First-principles data

gaseous FeI(CO)3⁻, triplet, anion of: tricarbonyliodoiron | ωB97X-D3(BJ) (remark: a ground state's spin is unsure) | zero point energy (ZPE): 0.662 eV | lowest harmonic vibrational wavenumber: 40 cm^-1 | highest harmonic frequency: 2093 cm^-1
gaseous AlCl2(SH), name: dichloro(sulfanyl)aluminium | ωB97X-D3(BJ) | zero point energy (ZPE): 0.360 eV | lowest harmonic vibrational wavenumber: 128 cm^-1 | highest harmonic frequency: 2746 cm^-1
gaseous TeMe(SH)⁻, doublet, anion of: methyl(sulfanyl)tellurium | ωB97X-D3(BJ) | zero point energy (ZPE): 1.208 eV | lowest harmonic vibrational wavenumber: 65 cm^-1 | highest harmonic frequency: 3177 cm^-1
gaseous Mo(NtBu)Cl⁻, triplet, anion of: (tert-butylimido)chloromolybdenum | ωB97X-D3(BJ) | zero point energy (ZPE): 3.464 eV
gaseous Ge2H4⁺, doublet, cation of: digermene | ωB97X-D3(BJ) | zero point energy (ZPE): 0.821 eV | lowest harmonic vibrational wavenumber: 327 cm^-1 | highest harmonic frequency: 2297 cm^-1
gaseous SiHMe3⁺, doublet, cation of: trimethylsilane | ωB97X-D3(BJ) | zero point energy (ZPE): 3.153 eV
gaseous MgH(OMe)⁺, doublet, cation of: hydrido(methoxo)magnesium | ωB97X-D3(BJ) | zero point energy (ZPE): 1.147 eV | lowest harmonic vibrational wavenumber: 79 cm^-1 | highest harmonic frequency: 3172 cm^-1
gaseous Fe(CO)4(SMe2)⁻, doublet, in loosely held pieces, anion of: tetracarbonyl(dimethyl sulfide)iron | ωB97X-D3(BJ) | zero point energy (ZPE): 2.991 eV
gaseous Cu(NH2)2⁻, singlet, anion of: diamidocopper | ωB97X-D3(BJ) | zero point energy (ZPE): 1.301 eV | lowest harmonic vibrational wavenumber: 158 cm^-1 | highest harmonic frequency: 3551 cm^-1
gaseous Zr(MeCp)2, name: bis(methylcyclopentadienyl)zirconium | ωB97X-D3(BJ) | zero point energy (ZPE): 6.105 eV
gaseous SnMeBr2⁺, singlet, cation of: dibromo(methyl)tin | ωB97X-D3(BJ) | zero point energy (ZPE): 1.041 eV | lowest harmonic vibrational wavenumber: 45 cm^-1 | highest harmonic frequency: 3210 cm^-1
gaseous Ru(C2H4)(CO)2⁻, doublet, anion of: dicarbonyl(ethylene)ruthenium | ωB97X-D3(BJ) | zero point energy (ZPE): 1.858 eV
gaseous RhCp(CO)(OH2)⁺, doublet, cation of: aqua(carbonyl)(cyclopentadienyl)rhodium | ωB97X-D3(BJ) | zero point energy (ZPE): 3.211 eV
gaseous RuH2(CO)3⁻, doublet, anion of: tricarbonyldihydridoruthenium | ωB97X-D3(BJ) | zero point energy (ZPE): 1.053 eV
gaseous SnCl4(OMe2)⁺, doublet, in loosely held pieces, cation of: tetrachloro(dimethyl ether)tin | ωB97X-D3(BJ) | zero point energy (ZPE): 2.248 eV
gaseous CF3CHO, name: trifluoroacetaldehyde | ωB97X-D3(BJ) | zero point energy (ZPE): 0.914 eV | lowest harmonic vibrational wavenumber: 65 cm^-1 | highest harmonic frequency: 3006 cm^-1